DFT results

Crystal	Symmetry	Case	Functional	Remark	Result
substitutional N at the O site in a-InGaZnO with In:Ga:Zn = 3:2:1	-	O site with bonds of 1.87 Å to Ga, 2.04 and 2.09 Å to Zn and 2.10 Å to In before substitution	DD-PBE0	a learned potential made the glass; not checked against measurements, and a related check on crystals missed; a single hole may be bound too weakly; one site in one model; includes a lasting rearrangement of the glass	effective correlation energy U -0.13 eV
[In(C4H3O4)(OH)(H2O)4]+ in aqueous media	-	octahedral, singlet, ligand bound by 1 carboxyl O, protonated at carboxyl O; ligand, in any protonation state: maleate	B3LYP-D4/C-PCM with no outer waters	-	highest normal-mode frequency (harmonic) 3808 cm⁻¹
isolated neutral Ba–Pt diatomic system	-	lowest-energy state found, with respect to the isolated atoms	scalar-relativistic ωB97M-V	not checked against measurements; lacks spin-orbit coupling, which matters here	E_int at R = 2 Å -1.223 eV; E_int at R = 2.2 Å -3.240 eV
electron-attachment-induced cleavage of vapor-phase AgCl(CO) into neutral Ag(CO) and the atomic chlorine anion	-	-	r2SCAN-D4//ωB97X-D3(BJ)	not checked against measurements	0 K thermochemical threshold energy 0.82 eV
H adsorbed atomically on IrSi(011) with Si termination (axes b < a < c)	-	-	optB88-vdW//rev-vdW-DF2	the same calculation in rev-vdW-DF2 missed its lab check	formation energy w.r.t. H2 gas -0.29 eV
clean Ge(001)-2×1	-	reaction C2H2(g) → C2H2* (addition to dangling bonds; one C atom bonds to each site) at the two atoms of one dimer (bare Ge and bare Ge), 2.56 nm² cell	transition-state theory on r2SCAN+rVV10	this method missed its lab check on barriers	log10 r (r in s⁻¹ per free site), from the gas phase at 1 Torr and 500 °C 4.7; log10 of the surface reaction rate constant in s⁻¹, starting from the adsorbed state, at 300 °C 10.4; log10 of the surface reaction rate constant in s⁻¹, starting from the adsorbed state, at 400 °C 10.6; log10 of the surface reaction rate constant in s⁻¹, starting from the adsorbed state, at 500 °C 10.8
a free-standing (001) film of 8 cation layers cut from tetragonal (P42/nmc) HfO2	-	indexed on a 3.6 × 3.6 × 5.2 Å cell, bare	r2SCAN+rVV10	not checked against measurements; the k-mesh can miss a band edge	IP (average of both sides) 7.68 eV; mean electron affinity of the two faces 3.47 eV; computed bandgap (counting any surface states) 4.21 eV
bare non-crystalline InGaZnO4	-	F atom (in a molecule with no bond to the surface; bonded to Cl; 0.4 Å above the adsorbate-free surface's top heavy atom) of intact adsorbed ClF3, 0.86 nm⁻² coverage	PBEsol ΔSCF on r2SCAN+rVV10 geometries	not checked against measurements; one small patch, and a learned potential made the glass; partly dissociated, with a bond stretched by over 18%; at best metastable, as a reacted form is lower; less sure, as electrons probably drifted into a level that the hole pulls down	F 1s binding energy shift vs. Cl-bonded F in gaseous ClF3 (F–Cl bond length 1.71 Å) -1.10 eV
Co(CO)2(NO)(NH3) → Co(CO)(NO)(NH3) + CO (gas phase)	-	-	B2GP-PLYP-D3(BJ)//ωB97X-D3(BJ)	not checked against measurements	BDE at 0 K 1.66 eV
TiN	Fm-3m	H trapped at a vacancy of Ti	PBEsol on rescaled r2SCAN geometries	not checked against measurements	log10 of the vacancy concentration per host atom required to trap 50% of the H at 100 °C -26.0; log10 of the vacancy concentration per host atom required to trap 50% of the H at 400 °C -14.8; log10 of the vacancy concentration per host atom required to trap 50% of the H at 800 °C -9.5
SiH(NMe2)3 adsorbed on bare Si0.5Ge0.5(100), with buckled dimers (p(2×2))	-	coverage 0.82 per nm², intact	r2SCAN+rVV10	one random arrangement of the alloy	d_min(N_ads-Si_surf) 1.97 Å; maximum change in Si–N bond length upon adsorption 0.178 Å; maximum change in C–N bond length upon adsorption 0.049 Å; maximum change in Si–H bond length upon adsorption -0.016 Å
amorphous SiO2 with 4.1 OH per nm²	-	reaction [C2H3O2]* + MoF6 → F* + [C2H3O2]MoF5 at a full inhibitor layer of acetic acid (bound by AcOH + OH* → C2H3O2* + H2O; 3.4 per nm²), less one molecule per cell,, 1.45 nm² cell	rev-vdW-DF2//r2SCAN+rVV10	not checked against measurements; from a constrained structure, not a true saddle; one patch of a glass that a learned potential made; the slab has a lower form	ETS relative to the separated reactants 0.69 eV; activation barrier relative to the adsorbed state 0.77 eV
slab model of the orthorhombic Pca21 Hf0.5Zr0.5O2 (100) surface (free-standing, 6 cation layers)	-	polar along c, Hf and Zr ordered in alternate layers, after adsorption of 2 HF on each face of the 26 Å² cell	r2SCAN+rVV10	not checked against measurements; sensitive to the arrangement of H; the k-mesh can miss a band edge	ionization energy at the positive polar face 7.60 eV; ionization energy of the negative polar surface 7.78 eV; electron affinity χ of the positively poled surface 3.10 eV; EA (negative polar face) 3.28 eV; computed bandgap (counting any surface states) 4.50 eV
β-phase ZrF4(-111)	-	reaction Zr* + 4 F* + HCl(g) → Zr vacancy + ZrF3Cl(g) + HF(g) at a top Zr atom (originally bonded to 6 F), 1.80 nm² surface cell	rev-vdW-DF2//r2SCAN+rVV10	r2SCAN+rVV10 missed its lab check on which materials etch	overall reaction energy per atom removed 2.25 eV
isolated neutral He–Xe diatomic system	-	lowest-lying state found, taken as positive with the positive pole at Xe	scalar-relativistic r2SCAN	-	μ(R = 0.35 Å) 0.45 D; μ(R = 0.4 Å) 1.75 D; μ(R = 0.45 Å) 2.38 D; μ(R = 0.5 Å) 3.98 D; μ(R = 0.6 Å) 4.19 D; μ(R = 0.7 Å) 2.96 D
lone Ru adatom at an A-type step edge on the Ru(0001) surface	-	-	r2SCAN+rVV10	this method missed its lab check on barriers; the slab's magnetism may be an artefact	ledge diffusion barrier, hopping at the foot of the step 1.007 eV; step-down diffusion barrier via the hopping mechanism, relative to the upper-edge site 0.948 eV; exchange barrier for interlayer transport down the step, measured from the upper-edge site 0.488 eV
Hf(NMe2)4 adsorbed on bare hexagonal La2O3(0001)	-	coverage 0.83 per nm², intact	rev-vdW-DF2//r2SCAN+rVV10	not checked against measurements	E_ads (negative for stable adsorption) -2.14 eV
isolated neutral Hf–Ir diatomic system	-	spin treatment: unrestricted, state: lowest found	scalar-relativistic PBE0	unlike r2SCAN's	net number of unpaired electrons at 0.6 Å 3; net number of unpaired electrons at 0.9 Å 1
amorphous In-Ga-Zn-O (In:Ga:Zn = 1:1:2)	-	Zn atom (neighbours O at 1.93, 1.96, 2.00 and 2.02 Å; nearest metal Zn at 2.92 Å; 3.73 Å from the defect) at interstitial H (charge +1; as a hydroxyl; nearest metals Zn at 2.2 Å, Zn at 2.4 Å, Zn at 2.5 Å, Ga at 2.5 Å and In at 2.7 Å)	r2SCAN	such values missed their lab check; a learned potential made the glass	⁶⁷Zn NQCC (C_Q) -19.3 MHz; quadrupolar asymmetry parameter ηQ 0.87
electron-induced heterolytic cleavage SbO2Cl → SbOCl⁺ + O⁻ in the gas phase	-	-	PBE0-D3(BJ)//ωB97X-D3(BJ)	not checked against measurements	0 K thermochemical threshold energy 10.56 eV
SiHCH3* dissociation to CH3* + SiH* on Si-terminated MoSi2(112) (tetragonal phase)	-	-	r2SCAN+rVV10//rev-vdW-DF2	not checked against measurements; the surface itself rearranges	reaction energy with each species adsorbed separately -0.34 eV
ISF in Ga0.667In0.333As (zinc blende, random alloy, (111) fault plane)	-	no segregation	r2SCAN	-	dilation normal to the fault plane 0.028 Å
2H-MoS2	P63/mmc	C on S's site next to Ti on Mo's site, 2H polytype, at the measured lattice, charge -1, Cs symmetry, local vibrational mode: the 2nd highest of 3	RPBE	-	harm. freq. 613 cm⁻¹
Zn and Si co-doped wurtzite Al0.75Sc0.25N (8.33% and 8.33% of cation sites, respectively)	-	zero external stress, single Al28Sc12Si4Zn4N48 SQS cell, concerted ferroelectric switching via layered hexagonal geometry	HSE06 on r2SCAN+rVV10 geometries	-	computed bandgap (at the transition state) 3.06 eV
β-Si3N4(0001) with 6.0 NH2 and 6.0 NH per nm²	-	etch step (*N)2(*NH)Si(NH2) + H2O(g) → (*N)2Si(NH2)(OH)···*NH2 (H2O adding across the Si-N back bond (to *NH)), 1.50 nm² cell	r2SCAN+rVV10	this method missed its lab check on barriers	Ea from the adsorbed state 1.90 eV; transition state energy with respect to the separated reactants 1.45 eV; reverse activation energy 0.55 eV
face-centred cubic iridium (111) with a thin melt-quenched SiOCH cap layer	-	layer loading 55 atoms per square nanometre, mean of 2 model structures, 102 Å² cell in plane	LAK + Boltzmann transport	the same calculation in r2SCAN missed its lab check; a learned potential made the layer	1 − p, with p the Fuchs specularity parameter (0 for specular reflection) 0.807; one surface's contribution to (ρ − ρ0)d in a thick film 4.77 μΩ cm nm
chlorine-passivated silicon (001) surface with 2×1 periodicity	-	reaction GeH4(g) + Cl* → GeH3* + HCl(g) (exchange with a surface group; the two bonds swap partners) at a surface Si atom, 2.36 nm² surface cell	r2SCAN+rVV10	-	difference in zero-point energy between the transition state and the adsorbed state -0.06 eV; ZPE correction to the transition state energy, referenced to the separated reactants -0.03 eV; ZPE correction to the adsorption energy of the unreacted adsorbed state 0.03 eV; ZPE(separated products) − ZPE(separated reactants) -0.02 eV
water-induced splitting of the Si–N linkage of Si(OH)2F-NHSiH3 (a molecular model of silicon nitride) in aqueous media	-	associative mechanism, in pure water, 3 extra water molecules treated explicitly	LC-ωPBE-D3(BJ)/SMD//B3LYP-D4	this method missed its lab check	Gibbs free energy of the reactant complex relative to the separated reactants at 25 °C 12.7 kJ/mol; free energy of the Si–O bond-forming transition state TS1 relative to the isolated reactants at 25 °C 38.1 kJ/mol; G_rel of the 1st intermediate (adduct, T = 25 °C, referenced to separated reactants) 26.6 kJ/mol; relative Gibbs energy of the adduct INT2 (25 °C, separated reactants as zero) 47.1 kJ/mol; ΔG(TS3, H transfer) vs. separated reactants at 25 °C 54.5 kJ/mol; ΔG(separated reactants → adduct IM3) at 25 °C -1.3 kJ/mol
loss of one H atom from adsorbed NH3 to the Rh(111) surface, leaving NH2* and H*, at a CH2CHCH2 precoverage of 3.0 per nm²	-	surface cell area 1.01 nm²	rev-vdW-DF2	this method missed its lab check on clean surfaces' barriers	forward barrier Ea,fwd, referenced to the adsorbed reactant 1.21 eV; Ea,rev (from separately adsorbed products) 1.21 eV; transition-state level on the energy profile, with the gas-phase reactant as zero 0.44 eV; ΔETS relative to the clean surface (gas-phase reference for both) 0.21 eV
OH/4H-SiC(0001) (one OH on every first-layer Si)	-	HfCl4 adsorbed, at a gas pressure of 10 Pa, in a 0.98 nm² simulation cell	transition-state theory on ωB97M-V//r2SCAN+rVV10	not checked against measurements; on the hexagonally stacked one of this polytype's two terraces	log10 θeq of the intact molecule at 250 °C, neglecting reactions -2.2
amorphous In-Ga-Zn-O (In:Ga:Zn = 10:1:1)	-	O atom (bonded to 2 In and 2 Zn; 3.74 Å from the defect) at an O vacancy holding one H (charge +1; as H on metal; the missing O was bonded to 2 In, 1 Ga and 1 Zn; nearest metals In at 2.1 Å, Zn at 2.2 Å, In at 2.2 Å, Ga at 2.4 Å and In at 3.6 Å)	LAK on r2SCAN geometries	such values missed their lab check; a learned potential made the glass	¹⁷O NMR quadrupolar coupling parameter C_Q 2.71 MHz
Mg and Ta co-doped wurtzite AlN (8.33% and 4.17% of cation sites, respectively)	-	zero external stress, random alloy modelled by one Al42Mg4Ta2N48 SQS	r2SCAN+rVV10	-	cell volume normalised by the number of cation sites 21.36 Å3; c/a axial ratio 1.591; average internal parameter u 0.3831